Simulation summary

DFT-LDA run on lead dibromide (R3̄m, rhombohedral) (remark: doubtful) finished: directionally averaged hole effective mass (harmonic mean) = 0.934 m_e
DFT (PBEsol) run on CdZnSc4O8 (F-43m), at 20 GPa finished: directionally averaged hole effective mass (harmonic mean) = 0.912 m_e
r2SCAN meta-GGA run on K₃Cl₂I (P6̄m2, hexagonal), at a pressure of 8 GPa finished: directionally averaged hole effective mass (harmonic mean) = 0.752 m_e
DFT (PBE) run on Cs2AuInBr6 (I4/mmm) finished: directionally averaged hole effective mass (harmonic mean) = 0.686 m_e
r2SCAN meta-GGA run on α-silver orthovanadate, biaxially strained by +3% in the (001) plane finished: directionally averaged hole effective mass (harmonic mean) = 1.240 m_e, ΔE vs. the undeformed cell = 3.903 meV atom⁻¹, average in-plane stress (tensile positive) = 1.526 GPa
DFT-LDA run on Al₄Te₂SeS (P3m1, trigonal) finished: directionally averaged hole effective mass (harmonic mean) = 0.334 m_e
DFT (PBEsol) run on SnSi₆C₇ (R3m, rhombohedral), +3% (0001) biaxial strain, out-of-plane dimension fixed finished: directionally averaged hole effective mass (harmonic mean) = 0.627 m_e, ΔE vs. the undeformed cell = 31.30 meV atom⁻¹, average in-plane stress (tensile positive) = 14.18 GPa
r2SCAN meta-GGA run on barium hexafluorostannate (P2/m, monoclinic) (remark: doubtful) finished: directionally averaged hole effective mass (harmonic mean) = 0.840 m_e
DFT (PBE) run on strontium hafnium lead oxide (Sr₂HfPbO₆) (P4/mmm, tetragonal) (remark: doubtful) finished: directionally averaged hole effective mass (harmonic mean) = 0.589 m_e
revTPSS run on titanium platinum sulfide (TiPtS₄) (P2/m, monoclinic) (remark: doubtful: the gap is so narrow that the bands may be inverted) finished: directionally averaged hole effective mass (harmonic mean) = 0.413 m_e
r2SCAN meta-GGA run on Sr2OCl2 (Cmmm) (remark: doubtful) finished: directionally averaged hole effective mass (harmonic mean) = 2.253 m_e
DFT-LDA run on AlB₇N₈ (Imm2, orthorhombic), at a pressure of 2 GPa (remark: doubtful) finished: directionally averaged hole effective mass (harmonic mean) = 1.282 m_e